DFT results

## fergusonite LuNbO4 in C2/c, No. 15, H_i
DD-RSH-CAM results
transition level ε(+/0) measured from the VBM: 4.59 eV
donor ionization energy (+/0): 1.70 eV
acceptor ionization energy (0/-): 5.01 eV
transition level ε(0/-) measured down from the CBM: 1.29 eV

## GaP, C migration by the interstitial mechanism, zinc-blende, charge +2
RPA+ on r2SCAN's orbitals results
remark: r2SCAN's gap at that k-point is only 0.47 eV in one structure, and the RPA is unsure at small gaps
migration energy barrier for 3D percolation: 1.13 eV